r2SCAN+rVV10 predicts that the Mössbauer signal from 119Sn nuclei in Bi3SnS6 in P21/m, no. 11 has a Sn Mössbauer isomer shift with respect to CaSnO3 or SnO2 of 2.59 mm/s, a nuclear quadrupole splitting of Sn of -0.28 mm/s, an electric field gradient (EFG) Vzz at tin nuclei of 3.28 ×10²¹ V/m² and a (Vxx − Vyy)/Vzz at the Sn site of 0.45.

r²SCAN gives the Mössbauer signal from 119Sn nuclei in CaIrSn2 in Cmcm, no. 63 a Sn Mössbauer isomer shift with respect to CaSnO3 or SnO2 of 1.75 mm/s, a nuclear quadrupole splitting of Sn of -1.18 mm/s, an electric field gradient (EFG) Vzz at tin nuclei of 14.1 ×10²¹ V/m² and a (Vxx − Vyy)/Vzz at the Sn site of 0.26.

r2SCAN+rVV10 predicts that the 119Sn Mössbauer spectrum of Ca2MgSnCl8 in P2/m has a Sn Mössbauer isomer shift with respect to CaSnO3 or SnO2 of 4.41 mm/s, a nuclear quadrupole splitting of Sn of -0.32 mm/s, an electric field gradient (EFG) Vzz at tin nuclei of 3.78 ×10²¹ V/m² and a (Vxx − Vyy)/Vzz at the Sn site of 0.26.

r²SCAN gives the Mössbauer signal from 119Sn nuclei in SrPd2Sn in Pnma, no. 62 a Sn Mössbauer isomer shift with respect to CaSnO3 or SnO2 of 1.68 mm/s, a nuclear quadrupole splitting of Sn of -0.86 mm/s, an electric field gradient (EFG) Vzz at tin nuclei of 9.97 ×10²¹ V/m² and a (Vxx − Vyy)/Vzz at the Sn site of 0.48.

r²SCAN predicts that the Mössbauer signal from 119Sn nuclei in Rh4SnSb3 in Pm, no. 6 has a Sn Mössbauer isomer shift with respect to CaSnO3 or SnO2 of 1.74 mm/s, a nuclear quadrupole splitting of Sn of -1.02 mm/s, an electric field gradient (EFG) Vzz at tin nuclei of 11.8 ×10²¹ V/m² and a (Vxx − Vyy)/Vzz at the Sn site of 0.55.

r²SCAN gives the 119Sn Mössbauer spectrum of CaMgPtSn in Amm2 a Sn Mössbauer isomer shift with respect to CaSnO3 or SnO2 of 1.77 mm/s, a nuclear quadrupole splitting of Sn of 0.60 mm/s, an electric field gradient (EFG) Vzz at tin nuclei of -7.16 ×10²¹ V/m² and a (Vxx − Vyy)/Vzz at the Sn site of 0.19.

r²SCAN gives the 119Sn Mössbauer spectrum of HfVSn4 in I4/mcm a Sn Mössbauer isomer shift with respect to CaSnO3 or SnO2 of 2.11 mm/s, a nuclear quadrupole splitting of Sn of 1.72 mm/s, an electric field gradient (EFG) Vzz at tin nuclei of -20.6 ×10²¹ V/m² and a (Vxx − Vyy)/Vzz at the Sn site of 0.21.

r²SCAN gives the Mössbauer signal from 119Sn nuclei in Rb2SnW3O12 in C2, no. 5 a Sn Mössbauer isomer shift with respect to CaSnO3 or SnO2 of -0.03 mm/s, a nuclear quadrupole splitting of Sn of 0.13 mm/s, an electric field gradient (EFG) Vzz at tin nuclei of -1.42 ×10²¹ V/m² and a (Vxx − Vyy)/Vzz at the Sn site of 0.72.

r²SCAN predicts that the Mössbauer signal from 119Sn nuclei in Y3Ir9Sn3Si2 in P-62m, no. 189 has a Sn Mössbauer isomer shift with respect to CaSnO3 or SnO2 of 1.25 mm/s, a nuclear quadrupole splitting of Sn of 0.26 mm/s, an electric field gradient (EFG) Vzz at tin nuclei of -2.80 ×10²¹ V/m² and a (Vxx − Vyy)/Vzz at the Sn site of 0.80.

r2SCAN+rVV10 predicts that the Mössbauer signal from 119Sn nuclei in Sr7SnP6 in Ibam, no. 72 has a Sn Mössbauer isomer shift with respect to CaSnO3 or SnO2 of 1.44 mm/s, a nuclear quadrupole splitting of Sn of -0.72 mm/s, an electric field gradient (EFG) Vzz at tin nuclei of 8.61 ×10²¹ V/m² and a (Vxx − Vyy)/Vzz at the Sn site of 0.29.

r²SCAN predicts that the Mössbauer signal from 119Sn nuclei in Sr3Sn2O7 in Cmcm, no. 63 has a Sn Mössbauer isomer shift with respect to CaSnO3 or SnO2 of 0.07 mm/s, a nuclear quadrupole splitting of Sn of 0.39 mm/s, an electric field gradient (EFG) Vzz at tin nuclei of -4.56 ×10²¹ V/m² and a (Vxx − Vyy)/Vzz at the Sn site of 0.35.

r²SCAN predicts that the 119Sn Mössbauer spectrum of Hf6CuSn2 in P-62m has a Sn Mössbauer isomer shift with respect to CaSnO3 or SnO2 of 1.63 mm/s, a nuclear quadrupole splitting of Sn of -0.73 mm/s, an electric field gradient (EFG) Vzz at tin nuclei of 8.83 ×10²¹ V/m² and a (Vxx − Vyy)/Vzz at the Sn site of 0.00.